Simulation summary

## Rb$_2$PtC$_2$ (P$\bar{3}$m1)
PBEsol results
remark: doubtful
static permittivity: 12.8

## GaAlN2 (P-4m2), (100) surface, 11.0 Å film
PBE0@PBE results
ionization potential: 6.97 eV

## Mg$_4$ZnO$_5$, thin film exposing the (100) face, thickness ≈ 9 Å, indexed as {211} in the underlying cubic cell
HSE06 results
electron affinity: 4.04 eV

## PbZnS$_2$ (Cm), (010) surface, 7.5 Å slab
PBEsol results
remark: doubtful: the cells may differ in a second way, such as a distortion that only some of them made, so their differences needn't come from the stated change
mean distance to the nearest neighbour: 2.408 Å
distance between the film's outermost nuclei: 7.185 Å
shortest distance between two atoms: 2.229 Å

## Si$_2$CGe (P$\bar{4}$m2), substitutional Bi impurity at the Ge site, substitution level 1/8
PBEsol results
substitution energy: 1.95 eV

## Co$_2$NiSi$_6$ (P$\bar{3}$m1), (10$\bar{1}$0) surface, 6.5 Å slab
LDA results
density of states within about 0.2 eV of the Fermi level: 0.500 states/eV per atom

## HfSnO$_4$ (C2/m)
SevenNet-l3i5 (machine-learned potential) results
volume: 14.2 Å³ per atom

## HfPtS2Se2 (Pm), sheet, 2 layers
r2SCAN results
computed smallest direct gap: 0.837 eV